Simulation summary

crystal, symmetry, system, theory, remark, result
C-type O₃Sc₂, -, substitutional Mg on the Sc site adjacent to a Sc-site vacancy, HSE06, Mg_Sc–v_Sc(+2) can rearrange into a lower defect; the host may rearrange around Mg_Sc–v_Sc(+2); Mg_Sc–v_Sc(+1) can rearrange into a lower defect; the host may rearrange around Mg_Sc–v_Sc(+1), (2+/+) level relative to the valence band maximum 0.38 eV; (2+/+) level's depth below the conduction band minimum 5.32 eV
AlCa₃P₃, Pnma, "substitutional Mg on the Al site, in the growth that favours it most", r2SCAN with HSE06 band edges, further charges may be stable, defect formation energy at the valence band maximum (q = +1) 1.02 eV; defect formation energy at the valence band maximum (q = 0) 0.72 eV; defect formation energy at the valence band maximum (q = -1) 0.97 eV
Ba₃NaO₆Ta, R3̄c, substitutional N on the O site, r2SCAN with HSE06 band edges, -, emission FWHM at room temperature for electron capture in charge state 0 0.65 eV
(0001)-oriented BaO₆Pt₂ surface, P3̄1m, "outermost layer half a layer of Ba, subsurface 3 O", r2SCAN, -, surface energy 0.77 J/m^2
(103)-oriented Cl₂Cu₃O₄Sr₂ surface, I4/mmm, "outermost layer half a layer of Cu, subsurface O₂Cl, from the bulk band edges", r2SCAN, -, E_vac − E_CBM 4.08 eV
MoS0.5Te1.5, P63/mmc, random alloy, HSE06, -, calculated E_gap 1.25 eV
Ca₂Ge₇O₁₆, P4̄b2, "Ge-site vacancy, site 2d at 0 0.5 0.5, in the growth that favours it most", r2SCAN with HSE06 band edges, further charges may be stable, defect formation energy at the valence band maximum (q = +2) 1.73 eV; defect formation energy at the valence band maximum (q = +1) 2.71 eV; defect formation energy at the valence band maximum (q = 0) 4.30 eV; defect formation energy at the valence band maximum (q = -1) 8.04 eV; defect formation energy at the valence band maximum (q = -2) 10.42 eV; defect formation energy at the valence band maximum (q = -4) 18.19 eV
Mg₃O₄Zn, Cmmm, "O-site vacancy, site 4h at 0.25 0 0.5", r2SCAN with HSE06 band edges, further charges may be stable, full width at half maximum of the emission band at room temperature for hole capture at charge +1 0.64 eV
O₉S₂Zn₃, P2₁/m, "O-site vacancy, site 2e at 0.98 0.25 0.51, in the growth that favours it most", r2SCAN with HSE06 band edges, further charges may be stable, defect formation energy at the valence band maximum (q = +2) -2.64 eV; defect formation energy at the valence band maximum (q = +1) -0.61 eV; defect formation energy at the valence band maximum (q = 0) 0.97 eV
diamond (C), -, Cr interstitial defect, r2SCAN with HSE06 band edges, -, full width at half maximum of the emission band at room temperature for hole capture at charge -1 0.30 eV
As₂GaIn, I4̄2d, "substitutional Mg on the Ga site, in the growth that favours it most", r2SCAN+rVV10 with HSE06 band edges, -, defect formation energy at the valence band maximum (q = 0) 0.91 eV; defect formation energy at the valence band maximum (q = -1) 0.93 eV
La5V2O12, C2, "(100) surface, ending in 2 La over 4 O, from the bulk band edges", r2SCAN+U, -, VBM depth below vacuum 2.60 eV
Al₇N₈Sc, Cm, -, r2SCAN with HSE06 band edges, only lower bounds, Fermi-level limit for hole doping measured upward from the top of the valence band 0.69 eV; n-type doping limit (E_CBM − EF) -0.08 eV
O₈PbSe₂U, Pmc2₁, "substitutional Tl on the Pb site, site 2b at 0.5 0.44 0.2, in the growth that favours it most", r2SCAN with HSE06 band edges, further charges may be stable, defect formation energy at the valence band maximum (q = +1) -0.67 eV; defect formation energy at the valence band maximum (q = 0) 0.79 eV; defect formation energy at the valence band maximum (q = -1) 2.11 eV
Sc0.2In1.8Ge2O7, C2/m, random alloy, r2SCAN, -, formation energy -1.93 eV/atom
ZnSc2S4, Fd-3m, "interstitial S, in the growth that favours it most", r2SCAN with HSE06 band edges, -, formation energy for EF in the middle of the band gap 1.87 eV